Calculated properties

crystal & system & functional & remark & Ga 2p core-level binding energy shift relative to the Ga average in the defect-free film [eV] \\
\hline
a-GaZnO (Ga:Zn = 1:2) & Ga atom (with a share of the trapped electrons; neighbours O at 1.87, 1.89 and 1.93 Å; nearest metal Zn at 2.43 Å; 4.1 Å from the defect) at interstitial H (charge -1; as a hydroxyl; nearest metals Ga at 2.3 Å, Zn at 2.4 Å, Zn at 2.6 Å, Zn at 2.7 Å and Zn at 3.0 Å) & r²SCAN ΔSCF & not checked against measurements; a learned potential made the glass; metals trap two of the electrons, and in HSE06 such forms are almost never as stable as charge +1; includes a lasting rearrangement of the glass; without the cell's charged background, about 0.2 eV higher per unit of positive charge & -0.96 \\
a-GaZnO (Ga:Zn = 2:1) & Ga atom (neighbours O at 1.87, 1.91, 1.98 and 2.00 Å; H at 1.68 Å; nearest metal Ga at 2.88 Å; 1.68 Å from the defect) at an O vacancy holding one H (charge +1; as H on metal; the missing O was bonded to 2 Ga and 1 Zn; nearest metals Ga at 1.7 Å, Zn at 1.8 Å, Ga at 3.0 Å, Zn at 3.3 Å and Ga at 3.5 Å) & r²SCAN ΔSCF & not checked against measurements; a learned potential made the glass; without the cell's charged background, about 0.2 eV higher per unit of positive charge & 0.07 \\